DFT results

When a sheet of CdF2 is calculated with PBE (remark: without LO-TO splitting), the top zone-centre optical mode is 306 cm⁻¹.
We ran PBEsol on tetragonal SrAl2SnO6 (I-42m) (at a pressure of 6 GPa) and found that its atomic volume is 10.0 Å^3/atom.
We ran rSCAN on hexagonal GaTaC2 (P6_3mc) (remark: doubtful: it includes the strain energy of another functional's geometry) and found that its enthalpy of formation is 0.12 eV/atom.
We ran PBE on Li2PbGa (P4/mmm) (remark: doubtful: the k-mesh, or the interpolation on it, may be too coarse) and found that its electronic density of states near the Fermi level (within about 0.2 eV) is 0.306 states/eV per atom and its mean Fermi velocity ⟨v_F⟩ is 9.296 10⁵ m/s.
When a 2D form of GeSSe is calculated with HSE06, the calculated minimum direct band gap is 0.819 eV.
When rhombohedral TiBiLa2O6 (R3) is calculated with PBEsol, the atomic volume is 15.7 Å^3/atom.
When tetragonal Nd2FeO4 (I4/mmm) is calculated with PBEsol, the electronic density of states near the Fermi level (within about 0.2 eV) is 1.911 states/eV per atom, the spin polarisation near the Fermi level is 69.49 % and the maximum spin magnetic moment on a single atom is 2.749 μB.
When a 2D form of IrO2 (iridium oxide) is calculated with r2SCAN+rVV10, the work function φ is 6.67 eV.
We ran PET-MAD-S 1.6 (machine-learned potential) on SnSiGe2 (Pm) (Pm order with 56% unlike pairs) and found that its atomic volume is 24.8 Å^3/atom.
We ran r2SCAN on cubic Co (cobalt) (Im-3m) and found that its total magnetic moment per atom is 1.92 μB/atom. When it is measured, the saturation moment per atom is 1.41 μB (bcc).
When tetragonal PbSiC2 (I-42d) (in the SnSiC2 lattice) is calculated with PET-MAD-S 1.6 (machine-learned potential), the bulk modulus K is 213 GPa.
We ran rev-vdW-DF2 on InBiS2 (P3m1) (at 1.5 GPa) and found that its relative volume variation is -6.692 %.